Formula; Space group; Case; Functional; Remark; Result
Al vacancy on Al/Nb-terminated D022 Al3Nb(112); -; bulk-terminated surface; RPBE; "not checked against measurements; its lowest form is Nb vacancy plus Nb on Al's site"; effective formation energy (stoichiometric bulk reference, 300 °C) 1.34 eV
cubic LuAl₂; Fd-3m; Vac_Lu; PBEsol; the same calculation in r2SCAN missed its lab check on diffusion in compounds; effective defect formation energy in the stoichiometric compound at 300 °C 2.01 eV
Rh vacancy on Si-terminated B20 RhSi(111); -; unreconstructed, termination with the lowest surface energy; PBEsol; "not checked against measurements; this ideal face wouldn't be stable in equilibrium"; effective formation energy (stoichiometric bulk reference, 300 °C) 1.75 eV
Si atom adsorbed on the Si-terminated C49-TiSi₂(010) surface; -; unreconstructed, termination with the lowest surface energy; PBEsol; "not checked against measurements; this ideal face wouldn't be stable in equilibrium"; effective formation energy (stoichiometric bulk reference, 300 °C) -0.57 eV
Al adatom on Al-terminated D023 Al3Zr(101); -; unreconstructed, termination with the lowest surface energy; PBEsol; not checked against measurements; effective formation energy (stoichiometric bulk reference, 300 °C) 0.57 eV
the Zr vacancy on Si-terminated C49 ZrSi2(021); -; ideal cut; RPBE; "not checked against measurements; its lowest form is Si vacancy plus Si on Zr's site; a lower form of the defect may exist; may not be converged with the cell's size; another, rearranged cut of this plane is lower; this ideal face wouldn't be stable in equilibrium"; effective formation energy (stoichiometric bulk reference, 300 °C) 0.63 eV
orthorhombic titanium monosilicide; Pnma; Siᵢ; RPBE; not checked against measurements; effective defect formation energy in the stoichiometric compound at 300 °C 4.02 eV
Hf vacancy on Si-terminated C49 HfSi2(021); -; bulk-terminated surface; r²SCAN; "not checked against measurements; its lowest form is Si vacancy plus Hf vacancy plus Si adatom; a lower form of the defect may exist; another, rearranged cut of this plane is lower; this ideal face wouldn't be stable in equilibrium"; effective formation energy (stoichiometric bulk reference, 300 °C) 0.98 eV
ScSi; Cmcm; interstitial Sc; PBEsol; not checked against measurements; effective defect formation energy in the stoichiometric compound at 300 °C 5.45 eV
surface Al vacancy on C2/m CuAl(100) with Al/Cu termination; -; ideal bulk cut, most stable termination, unit cell with β = 125°; r²SCAN; "not checked against measurements; its lowest form is Al vacancy plus Cu vacancy plus Cu adatom; this ideal face wouldn't be stable in equilibrium"; effective formation energy (stoichiometric bulk reference, 300 °C) 0.83 eV
monoclinic Mo₃Al₈; C2/m; Vac_Al, lattice parameter β = 101 deg; RPBE; the same calculation in r2SCAN missed its lab check on diffusion in compounds; effective defect formation energy in the stoichiometric compound at 300 °C 1.92 eV
Si vacancy on the Si/Ta-terminated (11-20) surface of C40 TaSi₂; -; unreconstructed, termination with the lowest surface energy; RPBE; "not checked against measurements; its lowest form is Si vacancy plus Si on Ta's site plus Ta on Si's site; this ideal face wouldn't be stable in equilibrium"; effective formation energy (stoichiometric bulk reference, 300 °C) 1.26 eV
Al surface vacancy on Al-terminated D0_22-Al₃Hf(001); -; surface atoms repositioned to the most stable arrangement identified in the cell of the ideal termination; PBEsol; not checked against measurements; effective formation energy (stoichiometric bulk reference, 300 °C) 0.33 eV
tetragonal tantalum trialuminide; I4/mmm; Taᵢ, Strukturbericht D0_22; RPBE; "not checked against measurements; its lowest form is Ta on Al's site plus Al interstitial"; "effective defect formation energy in the stoichiometric compound at 300 °C 4.98 eV; pair binding energy for Ta on Al's site and Al interstitial (> 0 is attractive) 0.11 eV"
Ni adatom on Si-terminated fluorite NiSi2(311); -; unreconstructed, termination with the lowest surface energy; PBEsol; "not checked against measurements; its lowest form is Ni on Si's site plus Si adatom; which defect holds an off-stoichiometry is unsure; a lower form of the defect may exist; this ideal face wouldn't be stable in equilibrium"; effective formation energy (stoichiometric bulk reference, 300 °C) 0.67 eV
zirconium monovacancy on the mixed silicon–zirconium termination of CrB-type ZrSi(111); -; unreconstructed, termination with the lowest surface energy; r²SCAN; not checked against measurements; effective formation energy (stoichiometric bulk reference, 300 °C) 1.25 eV